HSE06 gives GaYSc2N4 (C2/m) an energy of formation of -1.4 eV/atom.
PBEsol gives InGaAlAs3 (Imm2) an energy of formation of -0.3 eV/atom.
r2SCAN gives CuY3O6 (P-1) an energy of formation of -3.1 eV/atom.
r2SCAN gives SnIn2CdSr (I4mm) an energy of formation of -0.4 eV/atom.